Simulation summary

am-Al2O3 with a surface OH concentration of 7.2 per nm², surface O atom (bonded to 3 Al; accepting an H bond from O; 2.9 Å below the adsorbate-free surface's top heavy atom) beside intact adsorbed InMe3, surface concentration Γ = 0.90 nm⁻²; r²SCAN ΔSCF on r²SCAN+rVV10 geometries (remark: its lab check passed, but had no case like this; one small patch, and a learned potential made the glass; the surface is metastable, as it has a lower form; at best metastable, as a reacted form is lower; a bond of the surface opens); O 1s binding energy (referenced to the vacuum level of the adsorbate-free surface, calibrated to one measured line): 536.04 eV; O 1s relative binding energy (substrate line set to zero): 0.01 eV; O 1s BE shift from the substrate line (initial-state part only): -0.04 eV; final-state (screening) contribution to the O 1s binding energy shift from the substrate line: 0.05 eV
W(110)/m-HfO2(010)/W(110) MIM structure with 5.6 added oxygen atoms per nm², added O atom (bonded to 1 Hf at 2.00 Å and 2 W at 2.03 to 2.09 Å; 1.5 Å into the monoclinic HfO2(010) from the electrode's outer plane) at interstitial O (1.5 Å into the monoclinic HfO2(010) from the electrode's outer plane) in a stack; LAK ΔSCF on r²SCAN geometries (remark: atoms' shifts narrowly missed their lab check; one small model of the interface; the oxide's binding energies are probably too high); O 1s CEBE (zero at E_F, scale calibrated to one measured line): 530.21 eV
hydroxylated m-HfO2(-111) slab with 2.3 singly coordinated and 2.3 bridge-bonded OH groups per nm² of surface, O atom (bonded to H and P; donating an H bond to O; O-P 1.55 Å) of intact adsorbed BuPO3H2, surface concentration Γ = 0.76 nm⁻²; r²SCAN ΔSCF on r²SCAN+rVV10 geometries (remark: its lab check passed, but had no case like this; at best metastable, as a reacted form is lower); O 1s binding energy (referenced to the vacuum level of the adsorbate-free surface, calibrated to one measured line): 537.38 eV; O 1s relative binding energy (substrate line set to zero): 2.18 eV; O 1s BE shift from the substrate line (initial-state part only): 0.60 eV; final-state (screening) contribution to the O 1s binding energy shift from the substrate line: 1.58 eV
adsorbate-free Ir (111) facet, O atom (bonded to C, and to 2 Ir of the surface) of intact adsorbed HCHO, surface concentration Γ = 0.98 nm⁻²; RPBE ΔSCF on r²SCAN+rVV10 geometries (remark: at best metastable, as a reacted form is lower); oxygen 1s electron binding energy below the Fermi level after calibration against a single experimental peak: 530.63 eV
Mo(110), with half a layer of O in threefold hollows (2×1), O atom (bonded to 3 Mo of the surface) of reacted N2O (split into N2 (on Mo) and O (on Mo)), coverage 0.89 per nm²; PBEsol ΔSCF on r²SCAN+rVV10 geometries (remark: other products may be lower); oxygen 1s electron binding energy below the Fermi level after calibration against a single experimental peak: 530.34 eV
bare, unpassivated (10-10) AlN, O atom (bonded to H and C, and to Al of the surface) of intact adsorbed EtOH, surface concentration Γ = 1.08 nm⁻²; PBEsol ΔSCF on r²SCAN+rVV10 geometries (remark: its lab check passed, but had no case like this; at best metastable, as a reacted form is lower); O 1s binding energy (referenced to the vacuum level of the adsorbate-free surface, calibrated to one measured line): 539.62 eV
bare, unpassivated (100) MgO, surface O atom (bonded to 4 Mg, and to Si of the adsorbate; 0.5 Å above the adsorbate-free surface's top heavy atom) beside intact adsorbed SiH2Cl2, surface concentration Γ = 0.71 nm⁻²; HSE06 ΔSCF on r²SCAN+rVV10 geometries (remark: its lab check passed, but had no case like this; a bond of the surface opens); O 1s binding energy (referenced to the vacuum level of the adsorbate-free surface, calibrated to one measured line): 535.72 eV; O 1s relative binding energy (substrate line set to zero): 2.03 eV
TiN(111) slab capped by a complete O plane in place of the next N plane, with one O–H bond per three capping O atoms, surface O atom (bonded to 3 Ti, and to Hf of the adsorbate; level with the adsorbate-free surface's top heavy atom; one of 3 alike) beside the adsorbed product of the step O-H* + HfCl4 → O-HfCl3* + HCl, surface concentration Γ = 1.08 nm⁻²; PBEsol ΔSCF on r²SCAN+rVV10 geometries (remark: its lab check passed, but had no case like this; an idealized termination; the product may have lower forms); oxygen 1s electron binding energy below the Fermi level after calibration against a single experimental peak: 530.78 eV
α-cristobalite SiO2(101) with 4.9 single silanols per nm², surface O atom (bonded to Si, and to Zr of the adsorbate; 0.1 Å above the adsorbate-free surface's top heavy atom) beside reacted ZrCp(NMe2)3 (turned into C11H24N3Zr (with H from the slab, on O)), coverage 0.61 per nm²; PBEsol ΔSCF on r²SCAN+rVV10 geometries (remark: its lab check passed, but had no case like this; other products may be lower); O 1s binding energy (referenced to the vacuum level of the adsorbate-free surface, calibrated to one measured line): 536.18 eV; O 1s relative binding energy (substrate line set to zero): -1.76 eV
(0001)-oriented wurtzite-phase ZnO, surface-hydroxylated to 5.6 bridging OH groups/nm², surface O atom (bonded to H and Zn, and to Ga of the adsorbate; 0.7 Å above the adsorbate-free surface's top heavy atom; one of 2 alike) beside reacted GaMe3 (split into C2H6Ga (on O) and CH3 (on Zn)), surface concentration Γ = 0.92 nm⁻²; HSE06 ΔSCF on r²SCAN+rVV10 geometries (remark: its lab check passed, but had no case like this; the slab has an unscreened polarization field; the slab's own field lowers the top's lines by roughly 0.2 eV against the substrate's; other products may be lower); O 1s binding energy (referenced to the vacuum level of the adsorbate-free surface, calibrated to one measured line): 534.78 eV; O 1s relative binding energy (substrate line set to zero): 1.67 eV
ZrO2(001) (monoclinic, hydroxylated, bridging OH at 7.5 nm⁻²), O atom (in ClMoO2; bonded to Mo, and to Zr of the surface) of the adsorbed product of the step O-H* + MoO2Cl2 → O-MoO2Cl* + HCl, surface concentration Γ = 0.93 nm⁻²; HSE06 ΔSCF on r²SCAN+rVV10 geometries (remark: its lab check passed, but had no case like this; the product may have lower forms); O 1s binding energy (referenced to the vacuum level of the adsorbate-free surface, calibrated to one measured line): 535.94 eV; O 1s relative binding energy (substrate line set to zero): 0.89 eV
am-InGaZnO4 with a surface OH concentration of 6.9 per nm², O atom (in HMgO; bonded to H and Mg, and to Zn of the surface) of the adsorbed product of the step O-Mg(C5H5)* + H2O → O-Mg(OH)* + CpH (earlier: MgCp2 binds at O-H and loses Cp as CpH), surface concentration Γ = 0.86 nm⁻²; HSE06 ΔSCF on r²SCAN+rVV10 geometries (remark: its lab check passed, but had no case like this; one small patch, and a learned potential made the glass; the surface is metastable, as it has a lower form; the product may have lower forms); O 1s binding energy (referenced to the vacuum level of the adsorbate-free surface, calibrated to one measured line): 536.09 eV; O 1s relative binding energy (substrate line set to zero): 1.55 eV
adsorbate-free Rh (111) facet, O atom (in ClMoO2; bonded to Mo, and to Rh of the surface; one of 2 alike) of the adsorbed product of the step MoO2Cl2 → MoO2Cl* + Cl*, surface concentration Γ = 1.01 nm⁻²; RPBE ΔSCF on r²SCAN+rVV10 geometries (remark: its lab check passed, but had no case like this; the product may have lower forms); oxygen 1s electron binding energy below the Fermi level after calibration against a single experimental peak: 529.94 eV
clean β-Ga2O3(010) surface, surface O atom (bonded to 4 Ga; 1.7 Å below the surface's top heavy atom; one of 4 alike); r²SCAN ΔSCF on r²SCAN+rVV10 geometries (remark: its lab check passed, but had no case like this; the surface is metastable, as it has a lower form); binding energy E_b of the oxygen 1s level with respect to the vacuum level on a scale anchored to one measured peak: 536.50 eV; O 1s relative binding energy (substrate line set to zero): 0.16 eV; O 1s BE shift from the substrate line (initial-state part only): 0.27 eV; final-state (screening) contribution to the O 1s binding energy shift from the substrate line: -0.11 eV